Computed values

Formula & Space group & Method & Result \\
\hline
InHfS2 & P3m1, trigonal & r2SCAN+rVV10 & indium 5s density of states at the Fermi energy per eV per indium atom 0.11; indium 5p density of states at the Fermi energy per eV per indium atom 0.52; hafnium 5d density of states at the Fermi energy per eV per hafnium atom 0.73; sulfur 3p density of states at the Fermi energy per eV per sulfur atom 0.098 \\
Rh3In2Sn2 & R-3m & r²SCAN & rhodium 4d density of states at the Fermi energy per eV per rhodium atom 0.25; indium 5s density of states at the Fermi energy per eV per indium atom 0.10; indium 5p density of states at the Fermi energy per eV per indium atom 0.11; tin 5s density of states at the Fermi energy per eV per tin atom 0.11; tin 5p density of states at the Fermi energy per eV per tin atom 0.13 \\
SnAs3 & Pmm2, orthorhombic & r²SCAN & tin 5s density of states at the Fermi energy per eV per tin atom 0.14; tin 5p density of states at the Fermi energy per eV per tin atom 0.27; arsenic 4s density of states at the Fermi energy per eV per arsenic atom 0.039; arsenic 4p density of states at the Fermi energy per eV per arsenic atom 0.25 \\
Hf2CoRh & P4/mmm, tetragonal & r²SCAN & hafnium 5d density of states at the Fermi energy per eV per hafnium atom 0.57; cobalt 3d density of states at the Fermi energy per eV per cobalt atom 0.21; rhodium 4d density of states at the Fermi energy per eV per rhodium atom 0.60 \\